Calculations on TlAuBr4 (C2/m) (biaxial ε_∥ = -0.75%, (010) plane) with r2SCAN+rVV10 yield a longest Au–neighbour distance in the first coordination sphere of 2.451 Å and a relative change in the (010) interplanar spacing of 0.447 %.
With r2SCAN, we obtain for Sn2Au (Pnnm) (biaxial ε_∥ = +4.5%, (010) plane) a longest Au–neighbour distance in the first coordination sphere of 2.768 Å and a relative change in the (010) interplanar spacing of -6.024 %.
With HSE06, we obtain for Au2BaP4 (Fddd) (biaxial ε_∥ = +1%, (010) plane) a longest Au–neighbour distance in the first coordination sphere of 2.367 Å and a relative change in the (010) interplanar spacing of -1.228 %.
Calculations on Ag2CuAu3 (C2/m) (under uniaxial strain of +1.5% in the [010] direction) with r2SCAN yield a longest Au–neighbour distance in the first coordination sphere of 2.929 Å and a mean strain normal to the load axis of -0.653 %.